Calculated properties

We ran r2SCAN on Ru3La2Ge5 [#72] and found that its crystal density is 8.40 g cm⁻³, its energy above the lowest-energy combination of other phases is 14 meV per atom, its cohesive energy per atom is 5.30 eV atom⁻¹ and its density of states at the Fermi level is 0.18 per eV per atom. We ran r²SCAN+rVV10 on Ge2Te3 [C2/m] and found that its crystal density is 4.97 g cm⁻³, its energy above the lowest-energy combination of other phases is 54 meV per atom and its cohesive energy per atom is 3.13 eV atom⁻¹. We ran r2SCAN on kesterite SnZnCu2S4 and found that its crystal density is 4.60 g cm⁻³, its energy above the lowest-energy combination of other phases is 2 meV per atom and its cohesive energy per atom is 3.62 eV atom⁻¹. Experimentally, it has a density of 4.6 g/cm³ (kesterite, X-ray density from cell and atomic weights, approximate). When chalcopyrite BeGeP2 is calculated with r2SCAN, the crystal density is 3.41 g cm⁻³, the energy above the lowest-energy combination of other phases is -41 meV per atom and the cohesive energy per atom is 3.95 eV atom⁻¹.